DFT results

- InGaZnO4 with an amorphous structure, reaction In-O + NH3 → In-NH2 + H-O of one molecule with one In-O bond, at the bond giving the lowest saddle point located: r2SCAN on r2SCAN+rVV10 geometries (remark: barely checked against measurements; a learned potential made the glass; probably about 0.2 eV too low, to judge by coupled cluster on molecules; the search is unsure in glasses with a metal; includes the molecule's move from another atom, where it may react more easily) barrier to reaction from the molecule's energetically most favourable state beside the bond 0.41 eV